Calculated properties

1. Ba2GdBiO6 in No. 148: DFT (r2SCAN) ΔE for O2 release 3.83 eV per molecule, relative mass loss Δm/m_0 for the first O2 release step 2.2 %
2. CuFe3O6 in No. 7, species: O2, start: crystal: DFT (r2SCAN) (remark: the crystal is unstable) ΔE for O2 release -0.63 eV per molecule
3. Na2AgO2 in Immm: DFT (r2SCAN) (remark: the crystal is unstable) ΔE for O2 release 0.29 eV per molecule
4. copper(II) arsenate (Cu3(AsO4)2) in No. 2: DFT (r2SCAN) ΔE for O2 release 3.05 eV per molecule, relative mass loss Δm/m_0 for the first O2 release step 13.7 %
5. CsNaO2 in Pmmn: DFT (r2SCAN) (remark: the crystal is unstable) ΔE for O2 release 0.70 eV per molecule
6. RaPbO3 in No. 74: DFT (r2SCAN) ΔE for O2 release 2.15 eV per molecule, relative mass loss Δm/m_0 for the first O2 release step 1.4 %
7. Ba2LuBiO6 in No. 148, species: O2, start: crystal: DFT (PBE) ΔE for O2 release 3.06 eV per molecule, relative mass loss Δm/m_0 for the first O2 release step 2.1 %
8. Ra2NdBiO6 in C2/m: r²SCAN+rVV10 ΔE for O2 release 4.52 eV per molecule, relative mass loss Δm/m_0 for the first O2 release step 1.8 %